Simulation summary

Crystal, System, Functional, Remark, Result
"AlN(10-10), with one OH on each top Al and one H on each top N", "band of the Al-O stretch of OH bonded to Al (mixed with the motion of the slab's own bonds; one mode per cell) at the reacting site after the step O-H* + Hf(NMe2)4 → O-Hf(NMe2)3* + HNMe2, 0.9 nm² cell", r²SCAN+rVV10, noisy force constants; the product may have lower forms, axial component of the bond's Cartesian interatomic force constant 19.1 eV/Å²; contrib. of named motion to band 78 %
"hydroxylated α-cristobalite SiO2(101) (single silanols, 4.9 OH/nm²)", "band of the O-H stretch of OH bonded to Y (one mode per cell) at the reacting site before the step Y-O-H* + HfCl4 → Y-O-HfCl3* + HCl (earlier: YCp3 binds at O-H and loses Cp as CpH, then H2O replaces the grafted group's Cp with OH, releasing CpH (twice)), in-plane cell area of 1.6 nm²", r²SCAN+rVV10, "one OH had gained or lost an atom beforehand, which the equation doesn't show; noisy force constants", axial component of the bond's Cartesian interatomic force constant 53.3 eV/Å²